Computed values

## rhombohedral ordered Ge2.5Si0.5N4 (space group No. 166)
AM05 results
remark: doubtful: it includes the strain energy of another functional's geometry
formation energy: -0.33 eV/atom

## La2PdNiSi4 (space group Amm2)
PBE results
remark: doubtful: it includes the strain energy of another functional's geometry
formation energy: -0.67 eV/atom

## VHf2S2Se4 (space group C2/m)
r2SCAN results
remark: doubtful: it includes the strain energy of another functional's geometry
formation energy: -1.28 eV/atom

## HgF (space group I4/mmm)
r2SCAN+D3(BJ) results
formation energy: -1.35 eV/atom
lab value: formation enthalpy = -485.34 kJ/mol for Hg2F2 (298 K)

## monoclinic ordered YScAl0.5In0.5N3 (space group No. 10)
MACE-MPA-0 (machine-learned potential) results
formation energy: -1.25 eV/atom

## c-ZrO2
PBEsol results
remark: doubtful: it includes the strain energy of another functional's geometry
formation energy: -3.49 eV/atom
lab value: ZrO2 (monoclinic, P21/c): formation enthalpy = -1100.6 kJ/mol (298 K)

## tetragonal CaRuO3 (space group No. 140)
revPBE results
remark: doubtful: it includes the strain energy of another functional's geometry
formation energy: -1.60 eV/atom

## orthorhombic ordered PbHf0.5Ti0.5O3 (space group No. 25)
r2SCAN+rVV10 results
formation energy: -2.70 eV/atom

## La3Pt2 (space group R-3)
PET-OMat-S (machine-learned potential) results
formation energy: -0.97 eV/atom

## monoclinic PbCa3O4 (space group No. 12)
PBE results
formation energy: -2.43 eV/atom

## tetragonal Cs2PbBrI5 (space group No. 107)
PET-OMAD-S (machine-learned potential) results
formation energy: -1.03 eV/atom

## Th2Cu (space group I4/mcm)
MACE-MPA-0 (machine-learned potential) results
formation energy: -0.10 eV/atom

## ZrTaSi4 (space group Amm2)
SCAN results
remark: doubtful: it includes the strain energy of another functional's geometry
formation energy: -0.40 eV/atom

## B6N5P (space group Cm)
LDA results
remark: doubtful: it includes the strain energy of another functional's geometry
formation energy: -1.07 eV/atom

## trigonal CdSiP2 (space group No. 156)
LDA results
formation energy: 0.03 eV/atom
lab value: CdSiP2 (I-42d): formation enthalpy = -108.8 kJ/mol

## monoclinic Sc3InGa2N6 (space group No. 5)
PET-MAD-S 1.6 (machine-learned potential) results
formation energy: -1.12 eV/atom

## hexagonal Ti4CdSnC2 (space group No. 187)
TPSS results
remark: doubtful: it includes the strain energy of another functional's geometry
formation energy: -0.71 eV/atom

## Hf2TiSe6 (space group P-3m1)
r2SCAN+rVV10 results
formation energy: -1.45 eV/atom

## rhombohedral ZnSiO3 (space group No. 155)
r2SCAN results
remark: doubtful: it includes the strain energy of another functional's geometry
formation energy: -2.29 eV/atom
lab value: ZnSiO3 (phase not stated): formation enthalpy = -294.6 kcal/mol (298 K)

## Zr3Cu4Ge2 (space group P-62m)
SevenNet-0 (machine-learned potential) results
formation energy: -0.48 eV/atom

## trigonal Sn3ZnS4 (space group No. 156)
MACE-MPA-0 (machine-learned potential) results
formation energy: -0.41 eV/atom

## cubic VNiSi (space group No. 216)
PBE results
remark: doubtful: it includes the strain energy of another functional's geometry
formation energy: -0.32 eV/atom

## tetragonal HfSnN2F2 (space group No. 115)
revPBE results
formation energy: -1.62 eV/atom

## orthorhombic EuMgF4 (space group No. 63)
PBE+U results
formation energy: -3.95 eV/atom